With r²SCANh, we obtain for ZnMnSi2O6 (C2/c) a net spin moment of 0.00 μB per atom.

Calculations on L10 MnPd with r2SCAN yield a net spin moment of 0.00 μB per atom.